Simulation summary

InGaF6 (space group R-3), (11-20) surface, 10.3 Å film
functional: hybrid DFT (HSE06)
electron affinity: 5.90 eV

zirconium copper arsenide Zr6CuAs2 (space group P-62m), (10-10) slab, 6.4 Å film
functional: optPBE-vdW
remark: doubtful: it includes the strain energy of another functional's geometry
γ_surf: 1.75 J/m^2

ordered Cd0.125Zn0.875S0.875Se0.125 (space group Pm), neutral H interstitial, 32-atom cell, from the pure elements
functional: DFT (r2SCAN)
E_f: 2.48 eV

WCr2 intermetallic, slab cut parallel to the (001) plane, about 13 Å thick, with Mo for the outermost Cr
functional: DFT (LDA)
average DOS within approximately ±0.2 eV of the Fermi level: 0.814 states/eV per atom

chalcopyrite CdGeAs2, Ca dopant on a Cd site, 1 in 10
functional: DFT (LDA)
remark: doubtful: it includes the strain energy of another functional's geometry
substitutional energy: -1.12 eV

ordered BaMg0.75Zn0.25Ge (space group Imm2)
functional: rev-vdW-DF2
remark: doubtful: it includes the strain energy of another functional's geometry
formation energy: -0.50 eV per atom

palladium tin germanide Pd5SnGe (space group P4/mmm)
functional: hybrid DFT (HSE06)
average DOS within approximately ±0.4 eV of the Fermi level: 0.164 states/eV per atom

V8AlGa3 (space group Immm)
functional: PET-MAD-S 1.6 (machine-learned potential)
formation energy: -0.22 eV per atom

Ta2Pt2Se5Te3 (space group P3m1), P substituting for Se (site 5 of 5), 1 in 20
functional: SCAN+rVV10
average DOS within approximately ±0.4 eV of the Fermi level: 0.369 states/eV per atom

LaRuSn intermetallic (space group C2/m), neutral La monovacancy, 36-atom cell, from the pure elements
functional: DFT (PBEsol)
E_f: 4.37 eV

LaLuCr2CSi2 (space group Cmcm)
functional: OFR2
average DOS within approximately ±0.4 eV of the Fermi level: 0.758 states/eV per atom

Ti7Ni6 intermetallic (space group R-3m), (10-11) slab, 12.3 Å film
functional: DFT (r2SCAN)
work function φ: 3.97 eV

lanthanum yttrium sulfide LaYS3 (space group P21/m), (100) slab, 15.6 Å film
functional: HISS
theoretical band gap: 2.32 eV

barium palladium germanide BaPdGe3 (space group I4mm), (100) slab, 6.8 Å film
functional: HSE12s
work function φ: 3.65 eV

Fe2CoPt2Ni intermetallic (space group P4mm)
functional: EAM (force field)
remark: without LO-TO splitting
highest optical phonon frequency at Γ: 292 cm^-1

nickel zinc antimonide Ni9Zn2Sb (space group P4/mmm), neutral Sb monovacancy, 48-atom cell
functional: DFT (r2SCAN)
average DOS within approximately ±0.4 eV of the Fermi level: 0.810 states/eV per atom
spin polarization around the Fermi energy: -54.74 %
net spin magnetic moment per cell: 14.93 μ_B
maximum atom-resolved spin moment: 0.548 μ_B

MnAs2F12, sheet
functional: LDA+U
maximum atom-resolved spin moment: 4.555 μ_B

indium gallium aluminum phosphide InGa3Al2P6 (space group C2), (100) slab, 11.7 Å film
functional: r²SCAN+D3(BJ)-ATM
γ_surf: 1.08 J/m^2

RhAsTe (space group P21/c)
functional: DFT (PBEsol)
B0: 130 GPa

RhPd4 intermetallic (space group R-3m), (10-11) slab, 9.4 Å film
functional: DFT (r2SCAN)
average DOS within approximately ±0.2 eV of the Fermi level: 1.882 states/eV per atom

AgCu2 intermetallic (space group P-3m1), (11-20) slab, 4.0 Å film
functional: hybrid DFT (HSE06)
average DOS within approximately ±0.2 eV of the Fermi level: 0.250 states/eV per atom

SrLaPSe (space group R3m), neutral Sr-on-La antisite, 28-atom cell
functional: DFT (PBEsol)
theoretical largest spacing between adjacent energy levels near the Fermi level: 0.844 eV
theoretical E_LUMO − E_HOMO: 0.000 eV

PtTa2S2Se4 (space group C2/m)
functional: r²SCAN+D3(BJ)
formation energy: -0.87 eV per atom

tetragonal SrTiO3 (space group I4/mcm), Cu dopant on a Ti site, 1 in 8
functional: PET-OMat-S (machine-learned potential)
substitutional energy: 9.28 eV

CoPtNi2Al2 (space group P4mm), (110) surface, 6.0 Å film
functional: PET-OMat-S (machine-learned potential)
γ_surf: 1.75 J/m^2

La2Zn5Al3 (space group P-4m2), neutral Al vacancy (4-fold site), 40-atom cell
functional: DFT (r2SCAN)
average outward breathing displacement of the defect's nearest neighbours: -0.335 Å
maximum atomic displacement in the host lattice: 0.339 Å

Ta5GaSi2 (space group I4/mcm)
functional: DFT (r2SCAN)
average DOS within approximately ±0.4 eV of the Fermi level: 0.254 states/eV per atom

Mg6InBi5 intermetallic (space group P-1)
functional: hybrid DFT (HSE06)
theoretical band gap: 0.00 eV

TiZnGa intermetallic (space group P63/mmc), (11-20) slab, 8.4 Å film
functional: mBEEF
work function φ: 4.67 eV

Y2Pt6Al intermetallic (space group C2/m)
functional: PET-MAD-S 1.6 (machine-learned potential)
B0: 152 GPa

KNaZnO2 (space group C2/c), (001) surface, 4.4 Å film
functional: hybrid DFT (HSE06)
theoretical lowest direct bandgap: 3.050 eV

ordered Ga0.2Al0.8P0.4As0.6 (space group I-4m2), (100) slab, 4.0 Å film
functional: DFT (r2SCAN)
ionization energy: 5.89 eV